* 2×1-reconstructed Si(100) slab with both atoms of every dimer singly Cl-terminated, Cl atom (in Cl2S, which has no bond to the surface; bonded to S; one of 2 alike) of reacted SOCl2 (split into Cl2S (with no bond to the surface) and O (on Si)), surface concentration Γ = 0.85 nm⁻²: PBEsol ΔSCF on r2SCAN+rVV10 geometries (remark: its lab check passed, but had no case like this; other products may be lower; less sure, as electrons probably drifted into a level that the hole pulls down) core-level Cl 2p3/2 binding energy (from the vacuum level of the adsorbate-free surface, calibrated to one measured line) 205.27 eV